Simulation summary

Calculations on ordered W₀.₅Mo₀.₅Te₂ (P6̄m2) (4 GPa) with rev-vdW-DF2 yield a volume of 23.5 Å³/atom. Calculations on BaSrZr₂O₆ (Amm2) (+0.75% uniaxial strain parallel to [010]) with MACE-MPA-0 (machine-learned potential) yield a volume of 15.2 Å³/atom.